First-principles data

LAK with a full core hole on r²SCAN geometries predicts that an O atom (neighbours Ga at 1.87 Å (which has 4 O), Ga at 1.91 Å (5 O), Zn at 2.15 Å (4 O), Zn at 2.24 Å (3 O); 3.17 Å from the defect) at an O vacancy (charge 0; the missing O was bonded to 1 Ga and 3 Zn; nearest metals Ga at 1.6 Å, Zn at 1.8 Å, Zn at 1.8 Å, Zn at 3.1 Å and Ga at 3.4 Å) in amorphous InGaZnO4 (cooled at 3 K/ps) (1 eV broadening, energy scale calibrated to ZnO's measured peak) (remark: not checked against measurements; a learned potential made the glass) has an O K-edge absorption intensity at the top of peak 1 of 3 (as a cross section) of 1.36 Mb, a maximum cross-section σ<sub>max</sub> of O K-edge absorption peak 2 of 3 of 0.99 Mb and a σ<sub>abs</sub> at the 3rd of 3 O K-edge peaks of 0.34 Mb.